First-principles data

GaAlAsP [Pmc2_1]
functional: WC
energy of mixing from GaAlAs2 and GaAlP2 in the Pmc21 structure: 2.775 meV/atom

Ga2Al2AsP3 [Pm]
functional: GFN1-xTB (tight binding)
energy of mixing from GaAlAs2 and GaAlP2 in the Pmc21 structure: -18.87 meV/atom